Computed values

Compound	Case	Functional	Remark	Result
the reaction CoCl2* + SiCl3* → CoCl* + SiCl4* on Co/Si-terminated CoSi(100)	-	harmonic transition-state theory on rev-vdW-DF2	this method missed its lab check on barriers; a lower minimum than the products' lies just after the saddle	log10 of the site-normalized backward rate constant in s⁻¹ at unit coverages, 300 °C 13.1
the reaction SiHCH3* → CH3* + SiH* on Ru(0001)	-	harmonic transition-state theory on RPBE//rev-vdW-DF2	the barrier may be far too high, as the path may not begin at the reactant's lowest pose	log10 of the site-normalized backward rate constant in s⁻¹ at unit coverages, 300 °C 7.7
the reaction Rh(C2H4)2(acac)* → Rh(CH3C(O)CHC(CH2)O)(C2H4)2* + H* on Rh(111) precovered with 23.5 B per nm²	1.57 nm² cell, acac: acetylacetonate	harmonic transition-state theory on optB88-vdW//rev-vdW-DF2	the same calculation in rev-vdW-DF2 missed its lab check on clean surfaces' barriers; the surface itself rearranges; the layer rearranges into a lower form than its reference; the layer has a lower arrangement that the search missed; the search may have missed a lower arrangement of the layer	log10 of the site-normalized backward rate constant in s⁻¹ at unit coverages, 300 °C -13.5
reaction Ti(C2H5)CpCl2* + H* → TiCpCl2* + C2H6* on Al-terminated γ-TiAl(110)	-	harmonic transition-state theory on r²SCAN+rVV10//rev-vdW-DF2	the same calculation in rev-vdW-DF2 missed its lab check on barriers; the energy of spin polarization is rev-vdW-DF2's; the barrier may be far too high, as the path may not begin at the reactant's lowest pose; the slab's lower magnetic state isn't used	log10 of the site-normalized backward rate constant in s⁻¹ at unit coverages, 300 °C -7.6
reaction Ti(CH3CH(CH3)O)3(CH3C(CH3)O)* → Ti(CH3CH(CH3)O)3* + CH3C(CH3)O* on Si-terminated C49-TiSi2(021) (axes a < c < b)	-	harmonic transition-state theory on r²SCAN+rVV10//rev-vdW-DF2	the same calculation in rev-vdW-DF2 missed its lab check on barriers; the surface itself rearranges; the barrier may be too low, as DFT didn't follow the whole path	log10 of the site-normalized backward rate constant in s⁻¹ at unit coverages, 300 °C -0.2
the reaction Hf(NH2)Cl2* → HfCl2* + NH2* on Hf/N-terminated HfN(100)	-	harmonic transition-state theory on r²SCAN+rVV10//rev-vdW-DF2	the same calculation in rev-vdW-DF2 missed its lab check on barriers; the program warned about an electronic state	log10 of the site-normalized backward rate constant in s⁻¹ at unit coverages, 300 °C 8.4
fluorine-assisted abstraction SiH4* + F* → SiH3* + HF* on Mo(110) precovered with 10.7 F per nm²	slab cell with a surface area of 1.12 nm²	harmonic transition-state theory on r²SCAN+rVV10//rev-vdW-DF2	the same calculation in rev-vdW-DF2 missed its lab check on clean surfaces' barriers; an adsorbed state may be short-lived; the layer rearranges into a higher form than its reference, and a lower one may exist; the layer has a lower arrangement that the search missed; the barrier may be too high, as the path starts above the reactants' lowest state; only an estimate, as no saddle converged	log10 of the site-normalized backward rate constant in s⁻¹ at unit coverages, 300 °C -1.7
the reaction cyclo[CH(CH2CH3)CH2CH2CH2CH2]* → cyclo[C(CH2CH3)CH2CH2CH2CH2]* + H* on Ir(211)	-	harmonic transition-state theory on RPBE//rev-vdW-DF2	-	log10 of the site-normalized backward rate constant in s⁻¹ at unit coverages, 300 °C 4.6; log10 of the fraction of gas-phase collisions with the surface that lead to reaction at 300 °C -12.1
surface reaction SiFCH3_ads → CH3_ads + SiF_ads on tetragonal MoSi2(112), Si termination	-	harmonic transition-state theory on r²SCAN+rVV10//rev-vdW-DF2	the same calculation in rev-vdW-DF2 missed its lab check on barriers; the surface itself rearranges	log10 of the site-normalized backward rate constant in s⁻¹ at unit coverages, 300 °C 1.2
the reaction Ti(NH3)Cl2* → Ti(NH3)Cl* + Cl* on N/Ti-terminated TiN(100)	-	harmonic transition-state theory on rev-vdW-DF2	this method missed its lab check on barriers; a lower minimum than the products' lies just after the saddle	log10 of the site-normalized backward rate constant in s⁻¹ at unit coverages, 300 °C 12.9
the reaction AlH3I* → AlH2I* + H* on Al/Sc-terminated Al3Sc(111)	-	harmonic transition-state theory on rev-vdW-DF2	this method missed its lab check on barriers; the saddle has no imaginary mode on a rigid slab	log10 of the site-normalized backward rate constant in s⁻¹ at unit coverages, 300 °C 6.0
reaction of adsorbed Al(N(CH3)2)2 with adsorbed RhF6 to give adsorbed Al(N(CH3)2)2F and RhF5 on the Al/Rh-terminated (110) surface of RhAl	-	harmonic transition-state theory on rev-vdW-DF2	this method missed its lab check on barriers; the path may rise further; only an estimate, as no saddle converged; further bonds break past the saddle	log10 of the site-normalized backward rate constant in s⁻¹ at unit coverages, 300 °C -23.6
reaction CNH2* → NH2* + C* on Si-terminated TiSi(210) (axes b < c < a)	-	harmonic transition-state theory on r²SCAN+rVV10//rev-vdW-DF2	the same calculation in rev-vdW-DF2 missed its lab check on barriers; the surface itself rearranges	log10 of the site-normalized backward rate constant in s⁻¹ at unit coverages, 300 °C 0.1
conversion of IrCl3* + H* into IrCl2* + HCl* on the Si-terminated IrSi(011) slab (bulk cell with b < a < c)	-	harmonic transition-state theory on rev-vdW-DF2	this method missed its lab check on barriers; a lower path, on which other bonds change too, may exist	log10 of the site-normalized backward rate constant in s⁻¹ at unit coverages, 300 °C 7.3
dissociation of adsorbed WHBr4 into adsorbed WBr4 and H on W(110)	-	harmonic transition-state theory on optB88-vdW//rev-vdW-DF2	the same calculation in rev-vdW-DF2 missed its lab check on barriers; only an estimate, as no saddle converged; a reactant or product has no intact minimum	log10 of the site-normalized backward rate constant in s⁻¹ at unit coverages, 300 °C 6.0
the reaction CNH2* → NH2* + C* on Al-terminated Al3Ti(110)	-	harmonic transition-state theory on r²SCAN+rVV10//rev-vdW-DF2	the same calculation in rev-vdW-DF2 missed its lab check on barriers; a lower minimum than the products' lies just after the saddle	log10 of the site-normalized backward rate constant in s⁻¹ at unit coverages, 300 °C -1.3
step TaCl5* + H* → TaCl4* + HCl* on Al3Ta(110) with Al termination	-	harmonic transition-state theory on r²SCAN+rVV10//rev-vdW-DF2	the same calculation in rev-vdW-DF2 missed its lab check on barriers; the program warned about an electronic state; only an estimate, as no saddle converged	log10 of the site-normalized backward rate constant in s⁻¹ at unit coverages, 300 °C 5.2
reaction NbCp(CO)* → Nb(Cp)* + CO* on Si-terminated NbSi2(10-12)	-	harmonic transition-state theory on r²SCAN+rVV10//rev-vdW-DF2	the same calculation in rev-vdW-DF2 missed its lab check on barriers; no saddle, as the path falls straight to the products	log10 of the site-normalized backward rate constant in s⁻¹ at unit coverages, 300 °C 7.5
Ta(NH2)Br4* → TaBr4* + NH2* on the N-terminated ε-TaN(10-11) surface	-	harmonic transition-state theory on RPBE//rev-vdW-DF2	only an estimate, as no saddle converged; a reactant or product has no intact minimum	log10 of the site-normalized backward rate constant in s⁻¹ at unit coverages, 300 °C -2.5
reaction Si2H6* → SiH3SiH2* + H* on Ni/Si-terminated NiSi(111) precovered with 1.9 acac per nm²	1.54 nm² cell, acac: acetylacetonate	harmonic transition-state theory on RPBE//rev-vdW-DF2	getting through the layer probably has a higher barrier; no saddle, as the path falls straight to the products	log10 of the site-normalized backward rate constant in s⁻¹ at unit coverages, 300 °C 1.4; log₁₀ of the reaction probability per gas-surface collision at 300 °C, without blocking by the layer -10.4
step Si3H8* + F* → SiH3SiH2SiH2* + HF* on Mo3Si(110) with Si termination	-	harmonic transition-state theory on r²SCAN+rVV10//rev-vdW-DF2	the same calculation in rev-vdW-DF2 missed its lab check on barriers; an adsorbate has partly split	log10 of the site-normalized backward rate constant in s⁻¹ at unit coverages, 300 °C 5.4
the reaction SiHI2* → SiHI* + I* on Si-terminated TaSi2(10-12)	-	harmonic transition-state theory on RPBE//rev-vdW-DF2	the surface itself rearranges; no saddle, as the path falls straight to the products	log10 of the site-normalized backward rate constant in s⁻¹ at unit coverages, 300 °C 7.0
the reaction Al(N(CH3)2)2* + NiCl2* → Al(N(CH3)2)2Cl* + NiCl* on Al/Ni-terminated NiAl(110)	-	harmonic transition-state theory on optB88-vdW//rev-vdW-DF2	the same calculation in rev-vdW-DF2 missed its lab check on barriers	log10 of the site-normalized backward rate constant in s⁻¹ at unit coverages, 300 °C 8.0
reaction Cu(CF3C(O)CC(CF3)O)* → Cu* + CF3C(O)CC(CF3)O* on Al-terminated θ-CuAl2(001)	-	harmonic transition-state theory on r²SCAN+rVV10//rev-vdW-DF2	the same calculation in rev-vdW-DF2 missed its lab check on barriers; the surface itself rearranges	log10 of the site-normalized backward rate constant in s⁻¹ at unit coverages, 300 °C 5.2